Ti12Pt2C6N5 [R-3m] by r2SCAN => magnetization M 0.00 μB per atom
Fe9Ni16Hg4Bi [P4/mmm] by r2SCAN (remark: the magnetic order is undecided) => magnetization M 1.24 μB per atom
Ti5Si3C [P63/mcm] by r2SCAN => magnetization M 0.00 μB per atom
NaY3C2 [P63/mmc] by r2SCAN => magnetization M 0.00 μB per atom
Ba4Te3 [R-3m] by r2SCAN+rVV10 => magnetization M 0.00 μB per atom
CaAlBO4 [Pnma] by r2SCAN => magnetization M 0.00 μB per atom
Mg2CdF6 [Pbcn] by r2SCAN+rVV10 => magnetization M 0.00 μB per atom
Sr3BeO4 [R-3c] by r2SCAN+rVV10 => magnetization M 0.00 μB per atom